Computed values

With PET-OMAD-S (machine-learned potential), we obtain for Sc$_4$SnTe$_4$ [#12] a lowest zone-center optical phonon frequency (negative if imaginary) of 58.49 cm^-1. With DFT-PBEsol, we obtain for InSiP [#160] a lowest zone-center optical phonon frequency (negative if imaginary) of 46.25 cm^-1. With MACE-MPA-0 (machine-learned potential), we obtain for Ni2AuAl [P4/mmm] a lowest zone-center optical phonon frequency (negative if imaginary) of 112.7 cm^-1. With SevenNet-l3i5+D3(BJ) (machine-learned potential), we obtain for KLaZr$_2$O$_6$ [#12] a lowest zone-center optical phonon frequency (negative if imaginary) of -31.65 cm^-1. Calculations on SbAlPAs [#25] with MACE-MPA-0 (machine-learned potential) yield a lowest zone-center optical phonon frequency (negative if imaginary) of -43.89 cm^-1. With DFT-PBEsol, we obtain for Nb$_2$MnAu$_9$ [#123] a lowest zone-center optical phonon frequency (negative if imaginary) of 24.07 cm^-1. With r2SCAN+D3(BJ), we obtain for C$_6$H$_{10}$O$_3$ [#145] (under 6 GPa) a lowest zone-center optical phonon frequency (negative if imaginary) of 56.45 cm^-1. With SevenNet-0 (machine-learned potential), we obtain for LaCdIn$_5$ [#123] a lowest zone-center optical phonon frequency (negative if imaginary) of 11.74 cm^-1. With PET-OMat-S+D3(BJ) (machine-learned potential), we obtain for C$_6$H$_2$Br$_2$N$_2$O [#19] (under 3 GPa) a lowest zone-center optical phonon frequency (negative if imaginary) of 18.18 cm^-1. With DFT-r2SCAN, we obtain for Si$_3$As$_4$ [#215] (-4.5% [111] uniaxial strain) a lowest zone-center optical phonon frequency (negative if imaginary) of 100.5 cm^-1. Calculations on ZrTe2 [P-3m1] with PET-OMAD-S (machine-learned potential) yield a lowest zone-center optical phonon frequency (negative if imaginary) of 102.2 cm^-1. Calculations on PbSiOSe$_2$ [#19] with DFT-PBEsol yield a lowest zone-center optical phonon frequency (negative if imaginary) of 23.47 cm^-1. With MACE-MPA-0 (machine-learned potential), we obtain for Nb$_2$Si$_3$C$_5$ [#119] a lowest zone-center optical phonon frequency (negative if imaginary) of 67.77 cm^-1. Calculations on FrKLaAgCl$_6$ [#216] with PET-MAD-S 1.6 (machine-learned potential) yield a lowest zone-center optical phonon frequency (negative if imaginary) of -56.30 cm^-1. Calculations on Ru$_4$Pd$_4$Ni [#139] with MACE-MPA-0 (machine-learned potential) yield a lowest zone-center optical phonon frequency (negative if imaginary) of 94.36 cm^-1. With SevenNet-0 (machine-learned potential), we obtain for Hf$_4$BC$_3$ [#221] a lowest zone-center optical phonon frequency (negative if imaginary) of 106.3 cm^-1.